Calculated properties

[LDA on r²SCAN+rVV10 geometries] polar orthorhombic Pca2₁ Hf0.5Zr0.5O2 with an O vacancy at the 180° domain wall on (110), with the tetragonal pattern reversed and the polar layers in register, cations ordered in planes that alternate along c, charge +2, defect at (0.25, 0.25, 0.25) of the non-polar parent's cell, 4-fold O site, one defect per 74 Å² of wall (remark: not checked against measurements; uncorrected for its images' field, which can attract the wall): defect-to-DW binding energy (positive means attraction) = -0.029 eV, absolute difference in defect energy between the two domains = 0.156 eV
[LDA on r²SCAN+rVV10 geometries] a vacancy of Al paired with O in place of N at the 180° domain wall on (10-10) in wurtzite AlN, the zigzag inversion boundary IDB*, charge -2, defect at (0.333, 0.667, 0) and (0.333, 0.667, -0.5) of the non-polar parent's cell, one defect per 93 Å² of wall (remark: not checked against measurements; the defect partly reverses its neighbours; uncorrected for its images' field, which can attract the wall): defect-to-DW binding energy (positive means attraction) = 0.136 eV, absolute difference in defect energy between the two domains = 0.860 eV
[r²SCAN+rVV10] a vacancy of O at the 180° domain wall on (010) in polar orthorhombic (Pca21) HfO2, with the tetragonal pattern kept and the polar layers in register, charge +1, defect at (0.25, 0.75, 0.25) of the non-polar parent's cell, 3-fold O site, one defect per 53 Å² of wall (remark: not checked against measurements; a lower form on the path isn't counted; uncorrected for its images' field, which can attract the wall): defect-to-DW binding energy (positive means attraction) = 0.080 eV
[r²SCAN+rVV10] Y_Al substitutional defect at the 180° DW on (10-10) in wz-AlN, zigzag inversion domain boundary IDB*, -2% biaxial strain in the basal plane, charge state 0, one defect per 92 Å² of wall area (remark: not checked against measurements): defect-to-DW binding energy (positive means attraction) = 0.049 eV, absolute difference in defect energy between the two domains = 0.000 eV